OsAl [Pm-3m], Rh impurity, Δμi ≤ 0 and vacancy E_f ≥ 0 as the only bounds on the rich limits, no limits from other compounds | r2SCAN meta-GGA (remark: this method missed its lab check; this route is in doubt) | equilibrium activation energy of diffusion by Al vacancies, from its most stable site (Os-rich) 8.63 eV | equilibrium activation energy of diffusion by Al vacancies, from its most stable site (Al-rich) 11.28 eV
niobium trialuminide [I4/mmm], Ge impurity, Δμi ≤ 0 and vacancy E_f ≥ 0 as the only bounds on the rich limits, no limits from other compounds | r2SCAN meta-GGA (remark: this method missed its lab check) | equilibrium activation energy of diffusion by Al vacancies, from its most stable site (Nb-rich) 2.63 eV | equilibrium activation energy of diffusion by Al vacancies, from its most stable site (Al-rich) 3.27 eV
purple plague [Fm-3m], Be impurity, Δμi ≤ 0 and vacancy E_f ≥ 0 as the only bounds on the rich limits, no limits from other compounds | optB86b-vdW on r2SCAN geometries (remark: the same calculation in r2SCAN missed its lab check) | equilibrium activation energy of diffusion by Al vacancies, from its most stable site (Au-rich) 2.21 eV | equilibrium activation energy of diffusion by Al vacancies, from its most stable site (Al-rich) 3.42 eV
titanium trialuminide [I4/mmm], Re impurity, Δμi ≤ 0 and vacancy E_f ≥ 0 as the only bounds on the rich limits, no limits from other compounds | optB86b-vdW on r2SCAN geometries (remark: the same calculation in r2SCAN missed its lab check; this route is in doubt) | equilibrium activation energy of diffusion by Al vacancies, from its most stable site (Ti-rich) 2.63 eV | equilibrium activation energy of diffusion by Al vacancies, from its most stable site (Al-rich) 5.17 eV